DFT results

## O-precovered Ru(0001) (0.25 ML, hcp sites, 2×2), C atom (bonded to 3 H and C; C-C 1.53 Å) of intact adsorbed SiMe3(NEt2), coverage 0.99 per nm²
r2SCAN ΔSCF on r2SCAN+rVV10 geometries results
remark: not checked against measurements
core-level C 1s binding-energy shift (relative to C bonded to 3 H and C in gaseous SiMe3(NEt2), after adding the adsorbate-free surface's work function): -0.77 eV
initial-state part of the C 1s shift (relative to C bonded to 3 H and C in gaseous SiMe3(NEt2), after adding the adsorbate-free surface's work function): 1.69 eV
final-state (screening) part of the C 1s shift (relative to C bonded to 3 H and C in gaseous SiMe3(NEt2), after adding the adsorbate-free surface's work function): -2.46 eV

## amorphous In-Ga-Zn oxide (In:Ga:Zn = 2:1:1), In atom (bonded to 5 O at 2.05 to 2.17 Å), defect-free, quenched sample 2
LAK on r2SCAN geometries results
remark: such values missed their lab check, which had only other elements; a learned potential made the glass; the sign means little, as η is near 1
QCC C_Q for In-115: -169 MHz

## La–Ce co-doped polar o-phase HfO$_2$ (Pca2_1) with La on 6.25% and Ce on 3.12% of cation sites, compensated by vacancies on 1.56% of O sites, stress-free, one quasi-random Hf29La2CeO63 cell, single domain, axis 1 the long one and 3 along the polarization as counted from fluorite
DFT (LDA) results
remark: not checked against measurements
piezoelectric strain coefficient d$_{33}$: -3.1 pm/V
piezoelectric strain coefficient d$_{31}$: -0.6 pm/V
piezoelectric strain coefficient d$_{32}$: -2.0 pm/V
piezoelectric strain coefficient d$_{15}$: -1.2 pm/V
piezoelectric strain coefficient d$_{24}$: 8.0 pm/V
substrate-clamped piezoelectric response d33,f along c: -4.00 pm/V

## Ag solute at the fcc Rh Σ5 (001) twist grain boundary, one solute atom per 0.72 nm²
DFT (r2SCAN) results
remark: this method missed its lab check
solute segregation energy to the lowest-energy site from a substitutional site in bulk Rh (negative if bound): -0.71 eV

## antipolar Pbca HfO$_2$ co-doped with 6.25% La and 6.25% Y on the cation sublattice and charge-compensated by 3.12% vacancies on the O sublattice, stress-free, one quasi-random Hf28La2Y2O62 cell
r2SCAN+rVV10 results
remark: not checked against measurements
energy relative to the polar orthorhombic Pca2_1 phase: -5.4 meV per formula unit

## underdense amorphous InGaZnO$_4$ of density 5.53 g/cm³, O atom (of a hydroxyl; neighbours Ga at 1.87 Å (which has 4 O), In at 2.22 Å (6 O); H at 0.980 Å; 0.98 Å from the defect) at interstitial H (charge +1; as a hydroxyl; nearest metals Ga at 2.4 Å, In at 2.7 Å, Ga at 2.8 Å, Zn at 2.9 Å and Ga at 2.9 Å)
HSE06 ΔSCF on r2SCAN geometries results
remark: a learned potential made the glass; without the cell's charged background, about 0.2 eV higher per unit of positive charge
O 1s core-level binding energy shift relative to the O average in the defect-free film: 1.78 eV

## tetragonal Hf$_{0.5}$Zr$_{0.5}$O$_2$:Te (P42/nmc, Te at 12.5% of cations), stress-free, one quasi-random Hf14Zr14Te4O64 cell
r2SCAN+rVV10 results
remark: the tetragonal cell is distorted, and is tetragonal only on average
volumetric mass density: 8.012 g cm⁻³

## amorphous SiO$_2$ surface at a coverage of 4.1 OH per nm², O atom (in C2F3O2; bonded to C; accepting an H bond from O) of the adsorbed product of the step OH* + CF3COOH → O2CCF3* + H2O, coverage 0.69 per nm²
HSE06 ΔSCF on r2SCAN+rVV10 geometries results
remark: its lab check passed, but had no case like this; one small patch, and a learned potential made the glass; the surface is metastable, as it has a lower form; the product may have lower forms
oxygen 1s ionisation energy referred to the adsorbate-free surface's vacuum level after calibration against a single measured line: 538.97 eV
ΔE$_B$(O 1s) relative to the substrate line: 0.80 eV

## H at the coincidence interface of Al(111) with Al2-terminated α-Al2O3(0001), one solute atom per 0.83 nm², matched at 3:1 surface cells, rotated by 30°, Al2O3 strained by 2.8% and 2.8%
DFT (r2SCAN) results
remark: this method missed its lab check; an idealized interface, with no sites tried inside the Al2O3; the interface's composition is only metastable; the fracture surfaces are metastable; may not be fully relaxed; the host has moments that may be an artifact; the conductor would break within itself first
ΔW$_{sep}$ per solute atom (Rice-Wang), solute on the Al fracture surface, negative for embrittlement: 0.16 eV
change in work of separation per area for cleavage that leaves the solute on aluminum: 0.03 J/m2

## splitting of surface-bound HCHO into surface-bound HCO and one hydrogen adatom on iridium (111) precovered with methylcyclopentadienyl at an areal density of 1.9 nm⁻², 1.61 nm² cell
harmonic transition-state theory on RPBE//rev-vdW-DF2 results
remark: the saddle is mainly another motion than the bond's breaking
decadic logarithm of the forward rate coefficient in s⁻¹ at 200 °C: 11.6
decadic logarithm of the forward rate coefficient in s⁻¹ at 300 °C: 11.8
decadic logarithm of the forward rate coefficient in s⁻¹ at 400 °C: 11.9
lg(k$_{rev}$/s⁻¹) at 300 °C, site-normalised, unit coverages: 5.7

## aqueous conversion of [Fe(C6H5N3)(H2O)5]³⁺ (octahedral, sextet, ligand bound by 1 ring N, protonated at ring N) to [Fe(C6H6N3)(OH)(H2O)4]³⁺ (octahedral, sextet, ligand bound by 1 ring N, protonated at ring N ×2), balanced by liquid water; ligand, in any protonation state: benzotriazole
LC-ωPBE-D3(BJ)/SMD//B3LYP-D4 with no outer waters results
remark: not checked against measurements
ΔG°(25 °C): 26.5 kJ/mol

## BPSG with an atomic ratio B:P:Si = 3:2:14 (modeled as Si$_{28}$B$_6$P$_4$O$_{75}$), reaction Si-O + NH3 → Si-NH2 + H-O of one molecule with one Si-O bond, at one 1.61 Å bond picked as typical, with the attacked Si bonded to 4 O, and the leaving O to 2 Si at an angle of 139° to the bond, at the transition state
r2SCAN+rVV10 results
remark: the glass is a bond-switching model; a higher saddle may lie on the way
attacked-Si Bader charge: 3.22 e
QTAIM charge of the leaving O atom: -1.52 e
net atomic charge of the molecule's N from Bader analysis: -1.56 e
Bader charge on the transferred H atom: 0.63 e

## bare TiN(100) surface, reaction MoCl5 → MoCl4* + Cl* at a full inhibitor layer of benzenethiol (bound by PhSH → C6H5S* + ½ H2; 2.8 per nm²), less one molecule per cell,, 1.78 nm² cell, gas at 10 Pa
transition-state theory on rev-vdW-DF2//r2SCAN+rVV10 results
remark: not checked against measurements; an unconfirmed saddle; the inhibitors move aside, over an unknown barrier; with estimated vibrations
Arrhenius activation energy for reaction from the adsorbed state (400 °C): 1.14 eV
log10(k/s⁻¹) from the adsorbed state at 400 °C: 4.7
log10 of the reverse rate constant in s⁻¹ at 400 °C: 9.7
log10 of the one-way (forward) rate per site in s⁻¹ at 400 °C, with no reverse reaction: 4.0

## the gas-phase dissociative electron attachment e⁻ + GeH3(OtBu) → GeH3 + OtBu⁻
r2SCAN-D4//ωB97X-D3(BJ) results
remark: not checked against measurements
thermochemical threshold at 0 K: 1.77 eV

## Hf–O scission reaction between HCl and a water-solvated hafnium silicate cluster (HfF$_3$-OSi(OH)$_3$), 3 further explicit waters, etchant at 1 mol/L, its parts already together, a path on which the metal first binds the new group
ωB97M-V/SMD//B3LYP-D4 results
remark: this method missed its lab check; includes the metal's uptake of water; the metal may hold too few waters; forms with a further bridge, which can be much lower, were left out
ΔG(separated reactants → reactant complex) at 25 °C: -63.1 kJ/mol
ΔG$_{TS1}$ relative to the sum of the isolated reactants (Hf–Cl bond making, T = 25 °C): -39.0 kJ/mol
Gibbs free energy of the intermediate (bond intact, new non-water ligand on the metal) relative to the separated reactants at 25 °C: -75.1 kJ/mol
Gibbs energy at 25 °C of the second transition state, where the hafnium–oxygen bond breaks, referenced to infinitely separated reactants: -57.6 kJ/mol
free energy of the product complex with respect to the isolated reactants at 25 °C: -76.1 kJ/mol

## clean (110) facet of W, reaction Mo(cht)(CO)3 → C10H7MoO3* + H* (by C-H scission; Mo(cht)(CO)3 = tricarbonyl(cycloheptatriene)molybdenum) at a full inhibitor layer of acetic acid (bound by AcOH → C2H3O2* + ½ H2; 7.4 per nm²), 1.48 nm² cell, gas at 10 Pa
transition-state theory on r2SCAN+rVV10 results
remark: not checked against measurements; from a constrained structure, not a true saddle; the final products' energy is unknown; the inhibitors move aside, over an unknown barrier; with estimated vibrations
log10 of the net turnover frequency in s⁻¹ at 150 °C, neglecting competing reactions: -79.8
log10 of the net turnover frequency in s⁻¹ at 250 °C, neglecting competing reactions: -65.5
log10 of the net turnover frequency in s⁻¹ at 350 °C, neglecting competing reactions: -55.7